{"compound": "2D heterostructure BN/phosphorene", "method": "r2SCAN+rVV10 with HSE06 band edges", "electron barrier from the lower sheet into the upper [eV]": 2.75}
{"compound": "2D heterostructure HfS3/SnS", "method": "r2SCAN+rVV10 with HSE06 band edges", "electron barrier from the lower sheet into the upper [eV]": -1.56}
{"compound": "2D heterostructure SnSb2Te4/PtSeTe", "method": "r2SCAN+rVV10 with HSE06 band edges", "electron barrier from the lower sheet into the upper [eV]": -0.649}
{"compound": "2D heterostructure PbBi2Te4/antimonene", "method": "r2SCAN+rVV10 with HSE06 band edges", "remark": "unreliable, as it has next to no gap", "electron barrier from the lower sheet into the upper [eV]": -1.48}
{"compound": "2D heterostructure LaOBr/HfNBr", "method": "r2SCAN+rVV10 with HSE06 band edges", "electron barrier from the lower sheet into the upper [eV]": 1.65}
{"compound": "GaTe on phosphorene", "method": "r2SCAN+rVV10 with HSE06 band edges", "electron barrier from the lower sheet into the upper [eV]": 0.237}
{"compound": "ZrSe2 on ZrSeS", "method": "r2SCAN+rVV10 with HSE06 band edges", "electron barrier from the lower sheet into the upper [eV]": -0.0481}
{"compound": "ZrS2 on MoSSe", "method": "r2SCAN+rVV10 with HSE06 band edges", "electron barrier from the lower sheet into the upper [eV]": -1.31}
{"compound": "HfS2 on MoSe2", "method": "r2SCAN+rVV10 with HSE06 band edges", "electron barrier from the lower sheet into the upper [eV]": -1.02}
{"compound": "2D heterostructure MgAl2S4/MoS2", "method": "r2SCAN+rVV10 with HSE06 band edges", "electron barrier from the lower sheet into the upper [eV]": 1.22}
{"compound": "2D heterostructure WSeTe/MoSeS", "method": "r2SCAN+rVV10 with HSE06 band edges", "electron barrier from the lower sheet into the upper [eV]": 1.08}
{"compound": "2D heterostructure PtSSe/HgI2", "method": "r2SCAN+rVV10 with HSE06 band edges", "electron barrier from the lower sheet into the upper [eV]": -0.00626}
{"compound": "MoSe2 on In2Se3-up", "method": "r2SCAN+rVV10 with HSE06 band edges", "electron barrier from the lower sheet into the upper [eV]": 1.41}
{"compound": "2D heterostructure LaOI/WSi2N4", "method": "r2SCAN+rVV10 with HSE06 band edges", "electron barrier from the lower sheet into the upper [eV]": 0.474}
{"compound": "CF on HfS3", "method": "r2SCAN+rVV10 with HSE06 band edges", "electron barrier from the lower sheet into the upper [eV]": 0.480}
{"compound": "2D heterostructure WSeS/HfNBr", "method": "r2SCAN+rVV10 with HSE06 band edges", "electron barrier from the lower sheet into the upper [eV]": 0.0191}
{"compound": "2D heterostructure WTeS/W0.75Mo0.25Te2", "method": "r2SCAN+rVV10 with HSE06 band edges", "electron barrier from the lower sheet into the upper [eV]": -0.692}
{"compound": "2D heterostructure MgAl2Se4/WTeS", "method": "r2SCAN+rVV10 with HSE06 band edges", "electron barrier from the lower sheet into the upper [eV]": 1.09}
{"compound": "2D heterostructure MoSe2/Bi2Se3", "method": "r2SCAN+rVV10 with HSE06 band edges", "electron barrier from the lower sheet into the upper [eV]": 1.54}
{"compound": "2D heterostructure BiOCl/ZnPS3", "method": "r2SCAN+rVV10 with HSE06 band edges", "electron barrier from the lower sheet into the upper [eV]": -1.35}
{"compound": "Sb2Te3 on In2Se3-tet", "method": "r2SCAN+rVV10 with HSE06 band edges", "electron barrier from the lower sheet into the upper [eV]": -0.599}
{"compound": "2D heterostructure SnO/BiOBr", "method": "r2SCAN+rVV10 with HSE06 band edges", "electron barrier from the lower sheet into the upper [eV]": 2.71}
{"compound": "PbI2 on MoSTe", "method": "r2SCAN+rVV10 with HSE06 band edges", "electron barrier from the lower sheet into the upper [eV]": -0.992}
{"compound": "2D heterostructure PbO/BiITe", "method": "r2SCAN+rVV10 with HSE06 band edges", "electron barrier from the lower sheet into the upper [eV]": 2.69}